Simulation summary

[DD-RSH-CAM] LiO2Br (P42/ncm), +2.4% biaxial strain in the (001) plane, other dimensions held: calculated band gap = 5.30 eV
[vdW-DF2] MnFeCo3Ni3 (Cccm): D(E) averaged from about 0.4 eV below to about 0.4 eV above EF = 1.290 states/eV per atom, spin polarisation in the vicinity of the Fermi level = -24.05 %, largest single-site spin moment (m_max) = 3.073 μB, configurational energy (C2/m ordering taken as zero) = 1.510 meV/atom
[DFT-HSE06] BaSrLiRuO6 (F-43m, no. 216): D(E) averaged from about 0.2 eV below to about 0.2 eV above EF = 0.462 states/eV per atom, GH = 42.15 GPa, Young's modulus E in the Hill approximation = 110.6 GPa, elastic constant C11 = 128.6 GPa, elastic constant C12 = 82.81 GPa, elastic constant C44 = 63.40 GPa
[RPA@r2SCAN] CO2 (Pbcn, no. 60): ΔE relative to P42/mnm = 9.83 meV/atom
[DFT-HSE06] PtRuF6 (P312, no. 149), using the NiRuF6 cell parameters: largest single-site spin moment (m_max) = 1.138 μB
[PBEsol+DMFT] MnFeSn (Pnma, no. 62): max. long-lived d moment (PM state) = 3.271 μB, largest instantaneous d-electron local moment = 3.474 μB
[GLLB-SC] chalcopyrite CuAlSe2 (I-42d, no. 122), (100) plane strained biaxially by -1.5%: calculated direct gap Eg,dir = 2.604 eV; vs experiment: unstrained CuAlSe2 (I-42d): band gap = 2.67 eV (direct)
[DFT-HSE06] Sc3ZrNi2 (P4/mmm, no. 123): mean atomic volume = 18.4 A^3/atom
[DFT-r2SCAN] HgCu2SbS4 (I-42m, no. 121): D(E) averaged from about 0.2 eV below to about 0.2 eV above EF = 0.397 states/eV per atom
[vdW-DF-cx] Ni5Co2Sn (I4/mmm, no. 139): magnetization M = 0.61 μB per atom
[MS-PBEl] Sc3Cu4 (I4/mmm) (remark: doubtful: it includes the strain energy of another functional's geometry): formation energy from the elements = -0.19 eV per atom
[DFT-PBEsol] Pb5CdS6 (P-3m1, no. 164), external pressure of 2 GPa: calculated band gap = 0.24 eV
[TPSSh] Al8N4AsP3 (Cm, no. 8), +2.25% strain applied along the [010] axis: calculated band gap = 0.76 eV
[MS0] SrB6 (Pm-3m, no. 221): mean atomic volume = 10.5 A^3/atom
[revTPSS] Sr2CoWO6 (Fm-3m, no. 225): magnetization M = 0.30 μB per atom
[PET-OMat-S (machine-learned potential)] W2IrPtNi2 (P4mm, no. 99), using the W2CoPtNi2 cell parameters: GH = 130.0 GPa, Young's modulus E in the Hill approximation = 344.3 GPa, elastic constant C11 = 559.9 GPa, elastic constant C12 = 182.1 GPa, elastic constant C13 = 256.3 GPa, elastic constant C33 = 437.3 GPa
[HSE06+D3(BJ)] Sb3Te4 (R-3m, no. 166), using the Sb3Se4 cell parameters: D(E) averaged from about 0.2 eV below to about 0.2 eV above EF = 0.387 states/eV per atom
[DFT-PBEsol] ScHfPt4Si2 (Amm2, no. 38): D(E) averaged from about 0.2 eV below to about 0.2 eV above EF = 0.318 states/eV per atom, GH = 87.54 GPa, Young's modulus E in the Hill approximation = 230.5 GPa, Poisson's ratio from the Hill-averaged bulk and shear moduli = 0.317, aggregate compressional wave velocity VP = 4.816 km s⁻¹, vt (polycrystal) = 2.495 km s⁻¹
[DFT-PBEsol] Ni2CuSe6 (C2/m, no. 12), +2% strain applied along the [010] axis: D(E) averaged from about 0.2 eV below to about 0.2 eV above EF = 0.562 states/eV per atom
[DFT-HSE06] Pd6Au5In (P2/m, no. 10): calculated band gap = 0.00 eV
[DFT-PBEsol] CaNiGe2 (Cmcm, no. 63): formation energy from the elements = -0.60 eV per atom
[DFT-r2SCAN] InGa5BP7 (R3m, no. 160), using the InGa5BAs7 cell parameters: calculated band gap = 0.18 eV
[DFT-PBEsol] Ba2GaO3Br (P4/nmm, no. 129) (remark: doubtful: the cell is unstable against strain in DFT): GH = 29.86 GPa, Young's modulus E in the Hill approximation = 73.02 GPa, elastic constant C11 = 111.3 GPa, elastic constant C12 = 69.37 GPa, elastic constant C13 = 25.66 GPa, elastic constant C33 = 33.25 GPa
[DFT-PBEsol] baddeleyite-type TaNO (remark: doubtful): hole effective mass mh* harmonically averaged over directions = 1.197 m₀